First-principles data

Q: What does r2SCAN meta-GGA give for Ni1 O6 Sr2 Ta1 in Fm-3m (antiferromagnetic order between adjacent (111) planes)?
A: The total magnetic moment per atom is 0.00 Bohr magnetons per atom.